As1 O1 Sc2 [R-3m] | HSE06 | calculated bandgap 0.00 eV
Ga3 Sr1 Zn2 [P6/mmm] | HSEsol | calculated bandgap 0.00 eV
BaLi2HfSe3S [Cm] | DD-RSH-CAM | calculated bandgap 3.75 eV
palladium (Pd) [R-3m] | PBEsol+DMFT | calculated bandgap 0.00 eV [experiment: Pd (Fm-3m): band gap = 0 eV (a metal, no gap)]